We ran PBE0-D3(BJ)//ωB97X-D3(BJ) on O-atom loss on electron ionization of gaseous ReO2H (products: Re(O)H⁺ + O + 2 e⁻) (remark: not checked against measurements; a ground state's spin is unsure) and found that its thermochemical threshold Eth(0 K) is 15.31 eV.
When the gas-phase ion-pair formation e⁻ + Nb(OH) → Nb⁺ + OH⁻ + e⁻ is calculated with PBE0-D3(BJ)//ωB97X-D3(BJ) (remark: not checked against measurements; an atom's spin-orbit lowering may be too small), the thermochemical threshold Eth(0 K) is 9.88 eV.
We ran ωB97M-V//ωB97X-D3(BJ) on Cl-atom loss on electron ionization of gaseous MoCl2(CO) (products: MoCl(CO)⁺ + Cl + 2 e⁻) (remark: not checked against measurements; a ground state's spin is unsure) and found that its thermochemical threshold Eth(0 K) is 11.52 eV.
We ran r²SCAN-D4//ωB97X-D3(BJ) on the dissociative (e, 2e) ionisation of an isolated Ir(allyl) molecule into a singly charged iridium cation and neutral allyl (remark: not checked against measurements; includes a large, rough spin-orbit shift; a ground state's spin is unsure) and found that its thermochemical threshold Eth(0 K) is 11.92 eV.